DFT results

PET-OMat-S (machine-learned potential) gives Ga3Al2Sb3Bi2 in R3m (remark: without LO-TO splitting) an ω_max(Γ) of 304 cm⁻¹.